CCHC(CHC)CHC* → CCHCCHC* + CHC* on Co(0001); r2SCAN+rVV10//rev-vdW-DF2 (remark: not checked against measurements; its magnetic state may differ from rev-vdW-DF2's); reaction energy (each species adsorbed separately) 0.23 eV
reaction Co(iPr-amd)* → Co(CH3CH(CH3)NC(CH3)NC(CH3)CH3)* + H* on Co/Si-terminated CoSi(100), iPr-amd: N,N'-diisopropylacetamidinate; r2SCAN+rVV10//rev-vdW-DF2 (remark: this method puts whole depositions too far uphill; the energy of spin polarization is rev-vdW-DF2's; the slab's lower magnetic state isn't used); reaction energy (each species adsorbed separately) 0.14 eV
fluorinated α-Al2O3(0001), with 15.3 F per nm², ligand transfer F* + AlCl(CH3)2 → Cl* + AlF(CH3)2, which hands Cl to a top Al atom (originally bonded to 3 O and 3 F), 1.37 nm² cell; HSE06-D3(BJ)//r2SCAN+rVV10 (remark: not checked against measurements; a surface atom is also pulled from its site); reaction energy (from the separated reactants to the adsorbed products, before desorption) 0.68 eV
fragmentation of adsorbed Ta(CH3)3Cl into Ta(CH3)2Cl and CH3 adspecies on Al-terminated Al3Ta(110); rev-vdW-DF2 (remark: this method puts whole depositions too far uphill); reaction energy (each species adsorbed separately) 0.20 eV
reaction TiBr4* + Si* → TiBr3* + SiBr* on Si-terminated C49-TiSi2(021) (axes a < c < b); optB88-vdW//rev-vdW-DF2 (remark: this method puts whole depositions too far uphill; the surface itself rearranges); reaction energy (each species adsorbed separately) -1.14 eV
amorphous SiO2 with 4.1 OH per nm², reaction tBuCOOH → O2CtBu* + H* (by O-H scission, opening one of the surface's Si-O bonds; tBuCOOH = pivalic acid), 1.45 nm² cell; r2SCAN+rVV10 (remark: not checked against measurements; one patch of a glass that a learned potential made; the slab has a lower form); reaction energy (from the separated reactants to the adsorbed products, with the surface annealed) -0.81 eV
dissociation of adsorbed CH3C(CH2)(CH3)NH2 into adsorbed CH3C(CH)(CH3)NH2 and H on Cu(111); RPBE//rev-vdW-DF2 (remark: not checked against measurements); reaction energy (each species adsorbed separately) 0.77 eV
the reaction cyclo[C(CH(CH3)2)CH(O)CHC(CH3)CHCH]* → cymene* + O* on Ru(0001), cymene: p-cymene; r2SCAN+rVV10//rev-vdW-DF2 (remark: not checked against measurements); reaction energy (each species adsorbed separately) -1.56 eV
reaction HfBr* → Hf* + Br* on Si-terminated HfSi(210) (axes b < c < a); optB88-vdW//rev-vdW-DF2 (remark: this method puts whole depositions too far uphill); reaction energy (each species adsorbed separately) 0.94 eV
amorphous Si3N4 with 4.3×10¹⁴ cm⁻² NH2 and 4.3×10¹⁴ cm⁻² NH, reaction [C5H7O2]* + Hf(NO3)4 → NO3* + [C5H7O2]Hf(NO3)3 at a full inhibitor layer of acetylacetone (enol) (bound by Hacac + NH2* → C5H7O2* + NH3; 3.4 per nm²), less one molecule per cell,, 1.16 nm² cell; r2SCAN+rVV10 (remark: not checked against measurements; its edge-sharing tetrahedra may be unusually reactive; one patch of a glass that a learned potential made; the slab has a lower form); reaction energy (from the separated reactants to the adsorbed products) -1.58 eV
dissociation of adsorbed SiH2 into adsorbed SiH and H on Mo(321); RPBE//rev-vdW-DF2 (remark: not checked against measurements); reaction energy (each species adsorbed separately) -0.49 eV
splitting of the adsorbed aluminum acetylacetonate complex Al(acac)I2 into surface-bound Al(acac)I and I species on RhAl(110) terminated by a mixed Al–Rh plane, acac: acetylacetonate; rev-vdW-DF2 (remark: this method puts whole depositions too far uphill; an adsorbate has partly split; a pose with a barely broken bond is lower); reaction energy (each species adsorbed separately) -0.02 eV
the reaction HN(CH3)2* → N(CH3)2* + H* on Al/Ir-terminated IrAl(110); r2SCAN+rVV10//rev-vdW-DF2 (remark: not checked against measurements); reaction energy (each species adsorbed separately) -0.05 eV
bare monoclinic HfO2(001), etch step (*Cl)3(*O)(*OH)HfCl → the surface without it + HfCl4(g) (HfCl4 leaving; once the site has reacted with 4 HCl), 1.06 nm² cell; rev-vdW-DF2//r2SCAN+rVV10 (remark: not checked against measurements; it's only for a move to another site; the surface is metastable, as it has a lower form); reaction energy (to the adsorbed products, before desorption) -1.09 eV
reaction Ni(tmeda)Cl2* → Ni(CH3N(CH2)CH2CH2N(CH3)CH3)Cl2* + H* on Ni/Si-terminated NiSi(111), tmeda: tetramethylethylenediamine; rev-vdW-DF2 (remark: this method puts whole depositions too far uphill); reaction energy (each species adsorbed separately) -1.69 eV
CH2C(O)CHC(CH2)O_ad → CH2CCHC(CH2)O_ad + O_ad on the (010) facet of ScSi terminated by both Sc and Si (axis lengths c < a < b); r2SCAN+rVV10//rev-vdW-DF2 (remark: not checked against measurements; the program warned about an electronic state); reaction energy (each species adsorbed separately) 0.17 eV